When wurtzite magnesium oxide (space group No. 186) (at 6 GPa) is calculated with SCAN, the hole mass (harmonic mean over directions) is 0.908 m_e.
We ran PET-MAD-S 1.6 (machine-learned potential) on HgMg3STe3 (space group No. 25) (+0.5% strain applied along the [100] axis) and found that its volume is 31.4 Å³/atom.
We ran r²SCAN on CrKH3 (space group No. 221) (remark: without LO-TO splitting) and found that its top optical phonon is 1091 cm-1.
We ran r²SCAN on Zn3CdSe2Te2 (space group No. 6) (biaxial ε∥ = +2.4%, (001) plane) and found that its lattice constant a is 6.106 Å, its lattice constant b is 4.329 Å, its lattice constant c is 8.413 Å, its density is 5.389 g/cm³, its mean distance to the nearest neighbour is 2.551 Å and its shortest distance from Te to its first shell of neighbours is 2.655 Å.
We ran LDA on Bi2SbSe3 (space group P-3m1) and found that its density is 8.318 g/cm³, its mean distance to the nearest neighbour is 2.977 Å, its lattice constant a is 4.493 Å, its lattice constant c is 8.868 Å and its mean distance from the Se site to its 6 nearest neighbours is 2.986 Å.
When SnGeC14 (space group No. 115) (biaxial ε∥ = +0.5%, (001) plane) is calculated with RPBE+D3, the volume is 7.8 Å³/atom.
We ran LDA on ZrHfSr2O6 (space group No. 87) (biaxial ε∥ = -0.5%, (001) plane) and found that its mean electron mass is 0.65 m_e.
When GaAlN2 (space group P3m1) (-1% uniaxial strain along [1-100]) is calculated with GLLB-SC, the hole mass (harmonic mean over directions) is 0.687 m_e.
We ran PBE0 on CaSrAsBr (space group No. 25) (using the SrCaAsI cell parameters) and found that its computed smallest direct gap is 2.131 eV.
When GaAlCu6 (space group No. 25) is calculated with SevenNet-l3i5 (machine-learned potential), the lowest optical phonon at the zone centre (negative if imaginary) is 84.55 cm⁻¹.
When CdZn2CaO4 (space group No. 6) is calculated with PBEsol, the energy of formation is -1.71 eV/atom.
We ran PBE+U on Mn2LuBaO5 (space group No. 129) and found that its volume is 13.3 Å³/atom.
We ran PBE on Hf2CN (space group No. 12) (under uniaxial strain of -3% in the [100] direction, other dimensions fixed) and found that its density of states within about 0.4 eV of the Fermi level is 0.196 states/eV per atom.
We ran PBE on NbTaCN (space group No. 8) (+1.2% strain applied along the [100] axis) and found that its density of states within about 0.2 eV of the Fermi level is 0.532 states/eV per atom, its mean Fermi velocity is 3.311 10⁵ m/s, its energy relative to the unstrained cell is 2.060 meV/atom and its uniaxial stress, positive in tension is 4.965 GPa.
We ran rev-vdW-DF2 on a 2D form of GeBi2Se2Te2 and found that its mean distance to the nearest neighbour is 2.946 Å, its height between the outermost atoms is 10.98 Å, its lattice constant a is 4.187 Å and its mean distance from the Bi site to its 6 nearest neighbours is 3.066 Å.
We ran PBEsol on SnGeSb4Te8 (space group No. 8) and found that its mean distance from the Te site to its first shell of neighbours is 3.021 Å.